Simulation summary

Crystal; Case; Theory; Remark; Result
amorphous 2:1:2 indium-gallium-zinc oxide; O atom (neighbours Ga at 1.85 Å (which has 4 O), Zn at 1.99 Å (5 O), In at 2.19 Å (6 O)), defect-free, quenched sample 3, 1 eV broadening, energy scale calibrated to ZnO's measured peak; LAK with a full core hole on r²SCAN geometries; "not checked against measurements; a learned potential made the glass"; "peak absorption cross section at the oxygen K edge (1st peak out of 3) 1.07 Mb; X-ray absorption cross-section σ at the 2nd of 3 O K-edge peaks 0.60 Mb; photoabsorption cross-section σ at the 3rd of 3 O K-edge peaks 0.38 Mb"
amorphous In-Ga-Zn oxide (In:Ga:Zn = 3:1:1); O atom (neighbours Ga at 1.99 Å (which has 5 O), In at 2.16 Å (5 O), Ga at 2.20 Å (5 O), In at 2.38 Å (6 O)), defect-free, quenched sample 2, 1 eV broadening, energy scale calibrated to ZnO's measured peak; r²SCAN with half a core hole; "not checked against measurements; a learned potential made the glass"; "peak absorption cross section at the oxygen K edge (1st peak out of 4) 1.00 Mb; X-ray absorption cross-section σ at the 2nd of 4 O K-edge peaks 1.04 Mb; photoabsorption cross-section σ at the 3rd of 4 O K-edge peaks 0.39 Mb; O K-edge XAS intensity at the top of peak 4 of 4 (as a cross section) 0.38 Mb"
amorphous Ga2O3; "O atom (neighbours Ga at 1.89 Å (which has 5 O), Ga at 2.05 Å (5 O), Ga at 2.07 Å (4 O), Ga at 2.16 Å (5 O); 3.45 Å from the defect) at an O vacancy (charge +2; the missing O was bonded to 3 Ga; nearest metals Ga at 2.4 Å, Ga at 2.5 Å, Ga at 2.6 Å, Ga at 3.5 Å and Ga at 3.5 Å), 1 eV broadening, energy scale calibrated to ZnO's measured peak"; r²SCAN with a full core hole; "not checked against measurements; a learned potential made the glass; includes a lasting rearrangement of the glass"; "peak absorption cross section at the oxygen K edge (1st peak out of 3) 1.24 Mb; X-ray absorption cross-section σ at the 2nd of 3 O K-edge peaks 0.66 Mb; photoabsorption cross-section σ at the 3rd of 3 O K-edge peaks 1.02 Mb"
amorphous In-Ga-Zn oxide (In:Ga:Zn = 1:1:2); O atom (neighbours Ga at 1.80 Å (which has 4 O), Ga at 1.84 Å (4 O), Zn at 2.07 Å (4 O)), defect-free, quenched sample 2, 1 eV broadening, energy scale calibrated to ZnO's measured peak; LAK with a full core hole on r²SCAN geometries; "not checked against measurements; a learned potential made the glass"; "peak absorption cross section at the oxygen K edge (1st peak out of 2) 1.20 Mb; X-ray absorption cross-section σ at the 2nd of 2 O K-edge peaks 0.65 Mb"
amorphous In2O3 (a-In2O3); O atom (neighbours In at 2.10 Å (which has 6 O), In at 2.19 Å (6 O), In at 2.19 Å (6 O)), defect-free, quenched sample 4, 1 eV broadening, energy scale calibrated to ZnO's measured peak; LAK with a full core hole on r²SCAN geometries; "not checked against measurements; a learned potential made the glass"; "peak absorption cross section at the oxygen K edge (1st peak out of 5) 0.97 Mb; X-ray absorption cross-section σ at the 2nd of 5 O K-edge peaks 0.63 Mb; photoabsorption cross-section σ at the 3rd of 5 O K-edge peaks 0.81 Mb; O K-edge XAS intensity at the top of peak 4 of 5 (as a cross section) 0.37 Mb; O K-edge XAS intensity at the top of peak 5 of 5 (as a cross section) 0.43 Mb"
amorphous 5:1:6 indium-gallium-zinc oxide; "O atom (neighbours Zn at 1.95 Å (which has 4 O), Zn at 2.03 Å (4 O), Zn at 2.10 Å (4 O), In at 2.12 Å (4 O); 2.12 Å from the defect) at an O vacancy (charge +2; the missing O was bonded to 2 In and 2 Zn; nearest metals Zn at 2.0 Å, Zn at 2.4 Å, In at 2.4 Å, In at 2.7 Å and Zn at 3.0 Å), 1 eV broadening, energy scale calibrated to ZnO's measured peak"; r²SCAN with half a core hole; "not checked against measurements; a learned potential made the glass"; "peak absorption cross section at the oxygen K edge (1st peak out of 4) 0.82 Mb; X-ray absorption cross-section σ at the 2nd of 4 O K-edge peaks 0.94 Mb; photoabsorption cross-section σ at the 3rd of 4 O K-edge peaks 1.00 Mb; O K-edge XAS intensity at the top of peak 4 of 4 (as a cross section) 0.66 Mb"
amorphous ternary oxide containing indium and zinc in a mole ratio of 1 to 1; "O atom (of a hydroxyl; neighbours Zn at 2.13 Å (which has 4 O), In at 2.19 Å (6 O), In at 2.20 Å (6 O); H at 1.010 Å; 1.01 Å from the defect) at interstitial H (charge +1; as a hydroxyl; nearest metals Zn at 2.4 Å, Zn at 2.6 Å, In at 2.6 Å, In at 2.8 Å and In at 3.0 Å), 1 eV broadening, energy scale calibrated to ZnO's measured peak"; LAK with a full core hole on r²SCAN geometries; "not checked against measurements; a learned potential made the glass"; "peak absorption cross section at the oxygen K edge (1st peak out of 3) 0.73 Mb; X-ray absorption cross-section σ at the 2nd of 3 O K-edge peaks 0.87 Mb; photoabsorption cross-section σ at the 3rd of 3 O K-edge peaks 1.17 Mb"
amorphous 4:1:1 indium-gallium-zinc oxide; O atom (neighbours Ga at 1.95 Å (which has 5 O), In at 2.15 Å (6 O), In at 2.19 Å (5 O), In at 2.31 Å (6 O)), defect-free, quenched sample 2, 1 eV broadening, energy scale calibrated to ZnO's measured peak; LAK with a full core hole on r²SCAN geometries; "not checked against measurements; a learned potential made the glass"; "peak absorption cross section at the oxygen K edge (1st peak out of 2) 0.98 Mb; X-ray absorption cross-section σ at the 2nd of 2 O K-edge peaks 0.95 Mb"
amorphous 10:1:1 indium-gallium-zinc oxide; O atom (neighbours In at 2.11 Å (which has 5 O), In at 2.15 Å (5 O), In at 2.18 Å (6 O), In at 2.35 Å (6 O)), defect-free, quenched sample 4, 1 eV broadening, energy scale calibrated to ZnO's measured peak; LAK with a full core hole on r²SCAN geometries; "not checked against measurements; a learned potential made the glass"; "peak absorption cross section at the oxygen K edge (1st peak out of 2) 0.82 Mb; X-ray absorption cross-section σ at the 2nd of 2 O K-edge peaks 0.78 Mb"
amorphous In-Ga-Zn oxide (In:Ga:Zn = 1:2:1); O atom (neighbours In at 2.05 Å (which has 6 O), In at 2.10 Å (5 O), In at 2.19 Å (6 O), In at 2.28 Å (5 O)), defect-free, quenched sample 3, 1 eV broadening, energy scale calibrated to ZnO's measured peak; r²SCAN with a full core hole; "not checked against measurements; a learned potential made the glass"; "peak absorption cross section at the oxygen K edge (1st peak out of 3) 1.23 Mb; X-ray absorption cross-section σ at the 2nd of 3 O K-edge peaks 0.68 Mb; photoabsorption cross-section σ at the 3rd of 3 O K-edge peaks 0.72 Mb"
reduced-density amorphous InGaZnO4 (ρ = 5.53 g cm⁻³); "O atom (of a hydroxyl; neighbours In at 2.09 Å (which has 5 O), In at 2.14 Å (6 O), In at 2.52 Å (7 O); H at 0.996 Å; 1.0 Å from the defect) at interstitial H (charge +1; as a hydroxyl; nearest metals Zn at 2.5 Å, In at 2.6 Å, In at 2.6 Å, In at 2.7 Å and Ga at 2.9 Å), 1 eV broadening, energy scale calibrated to ZnO's measured peak"; LAK with a full core hole on r²SCAN geometries; "not checked against measurements; a learned potential made the glass"; "peak absorption cross section at the oxygen K edge (1st peak out of 2) 0.64 Mb; X-ray absorption cross-section σ at the 2nd of 2 O K-edge peaks 1.34 Mb"
amorphous In-Ga-Zn oxide (In:Ga:Zn = 1:3:2); "O atom (of a hydroxyl; neighbours Zn at 2.02 Å (which has 4 O), Ga at 2.14 Å (6 O), In at 2.28 Å (5 O); H at 0.972 Å; 0.97 Å from the defect) at interstitial H (charge +1; as a hydroxyl; nearest metals Zn at 2.4 Å, Zn at 2.5 Å, Ga at 2.6 Å, Zn at 2.7 Å and In at 2.7 Å), 1 eV broadening, energy scale calibrated to ZnO's measured peak"; r²SCAN with half a core hole; "not checked against measurements; a learned potential made the glass"; "peak absorption cross section at the oxygen K edge (1st peak out of 3) 1.26 Mb; X-ray absorption cross-section σ at the 2nd of 3 O K-edge peaks 1.19 Mb; photoabsorption cross-section σ at the 3rd of 3 O K-edge peaks 0.80 Mb"
amorphous In-Zn oxide (In:Zn = 1:3); O atom (neighbours Zn at 1.91 Å (which has 4 O), Zn at 1.93 Å (4 O), Zn at 2.00 Å (4 O), In at 2.11 Å (6 O)), defect-free, quenched sample 3, 1 eV broadening, energy scale calibrated to ZnO's measured peak; r²SCAN with a full core hole; "not checked against measurements; a learned potential made the glass"; "peak absorption cross section at the oxygen K edge (1st peak out of 2) 0.82 Mb; X-ray absorption cross-section σ at the 2nd of 2 O K-edge peaks 1.31 Mb"
amorphous ternary oxide containing indium and gallium in a mole ratio of 1 to 1; "O atom (neighbours Ga at 1.83 Å (which has 4 O), In at 2.14 Å (4 O), In at 2.17 Å (6 O); 2.18 Å from the defect) at an O vacancy (charge +2; the missing O was bonded to 1 In and 2 Ga; nearest metals Ga at 2.3 Å, Ga at 2.3 Å, Ga at 2.6 Å, Ga at 2.8 Å and In at 3.1 Å), 1 eV broadening, energy scale calibrated to ZnO's measured peak"; LAK with a full core hole on r²SCAN geometries; "not checked against measurements; a learned potential made the glass"; "peak absorption cross section at the oxygen K edge (1st peak out of 4) 1.15 Mb; X-ray absorption cross-section σ at the 2nd of 4 O K-edge peaks 0.75 Mb; photoabsorption cross-section σ at the 3rd of 4 O K-edge peaks 0.57 Mb; O K-edge XAS intensity at the top of peak 4 of 4 (as a cross section) 0.39 Mb"
amorphous 5:1:3 indium-gallium-zinc oxide; O atom (neighbours Zn at 1.96 Å (which has 4 O), In at 2.18 Å (6 O), In at 2.19 Å (6 O), In at 2.20 Å (6 O)), defect-free, quenched sample 1, 1 eV broadening, energy scale calibrated to ZnO's measured peak; r²SCAN with a full core hole; "not checked against measurements; a learned potential made the glass"; "peak absorption cross section at the oxygen K edge (1st peak out of 4) 0.76 Mb; X-ray absorption cross-section σ at the 2nd of 4 O K-edge peaks 0.81 Mb; photoabsorption cross-section σ at the 3rd of 4 O K-edge peaks 0.80 Mb; O K-edge XAS intensity at the top of peak 4 of 4 (as a cross section) 0.69 Mb"
amorphous In-Ga-Zn oxide (In:Ga:Zn = 1:1:4); "O atom (of a hydroxyl; neighbours Ga at 1.94 Å (which has 5 O), Zn at 2.03 Å (4 O); H at 0.968 Å; 0.97 Å from the defect) at interstitial H (charge +1; as a hydroxyl; nearest metals Ga at 2.5 Å, Zn at 2.5 Å, Zn at 2.6 Å, Zn at 2.7 Å and In at 2.8 Å), 1 eV broadening, energy scale calibrated to ZnO's measured peak"; r²SCAN with a full core hole; "not checked against measurements; a learned potential made the glass"; "peak absorption cross section at the oxygen K edge (1st peak out of 4) 1.02 Mb; X-ray absorption cross-section σ at the 2nd of 4 O K-edge peaks 1.20 Mb; photoabsorption cross-section σ at the 3rd of 4 O K-edge peaks 0.70 Mb; O K-edge XAS intensity at the top of peak 4 of 4 (as a cross section) 0.60 Mb"
amorphous 3:1:2 indium-gallium-zinc oxide; O atom (neighbours In at 2.16 Å (which has 5 O), In at 2.16 Å (5 O), Ga at 2.17 Å (5 O), In at 2.24 Å (6 O)), defect-free, quenched sample 4, 1 eV broadening, energy scale calibrated to ZnO's measured peak; r²SCAN with half a core hole; "not checked against measurements; a learned potential made the glass"; "peak absorption cross section at the oxygen K edge (1st peak out of 3) 0.78 Mb; X-ray absorption cross-section σ at the 2nd of 3 O K-edge peaks 0.62 Mb; photoabsorption cross-section σ at the 3rd of 3 O K-edge peaks 1.13 Mb"
amorphous 4:2:3 indium-gallium-zinc oxide; O atom (neighbours In at 2.05 Å (which has 5 O), In at 2.10 Å (5 O), In at 2.11 Å (6 O)), defect-free, quenched sample 2, 1 eV broadening, energy scale calibrated to ZnO's measured peak; r²SCAN with a full core hole; "not checked against measurements; a learned potential made the glass"; "peak absorption cross section at the oxygen K edge (1st peak out of 2) 1.05 Mb; X-ray absorption cross-section σ at the 2nd of 2 O K-edge peaks 0.71 Mb"
amorphous ternary oxide containing indium and gallium in a mole ratio of 3 to 1; O atom (neighbours Ga at 1.88 Å (which has 4 O), In at 2.16 Å (6 O), In at 2.25 Å (5 O), In at 2.25 Å (6 O)), defect-free, quenched sample 3, 1 eV broadening, energy scale calibrated to ZnO's measured peak; LAK with a full core hole on r²SCAN geometries; "not checked against measurements; a learned potential made the glass"; "peak absorption cross section at the oxygen K edge (1st peak out of 3) 0.89 Mb; X-ray absorption cross-section σ at the 2nd of 3 O K-edge peaks 1.11 Mb; photoabsorption cross-section σ at the 3rd of 3 O K-edge peaks 0.38 Mb"
amorphous 2:1:1 indium-gallium-zinc oxide; O atom (neighbours Zn at 1.94 Å (which has 4 O), In at 2.05 Å (6 O), In at 2.11 Å (6 O)), defect-free, quenched sample 4, 1 eV broadening, energy scale calibrated to ZnO's measured peak; LAK with a full core hole on r²SCAN geometries; "not checked against measurements; a learned potential made the glass"; "peak absorption cross section at the oxygen K edge (1st peak out of 3) 0.88 Mb; X-ray absorption cross-section σ at the 2nd of 3 O K-edge peaks 0.56 Mb; photoabsorption cross-section σ at the 3rd of 3 O K-edge peaks 0.63 Mb"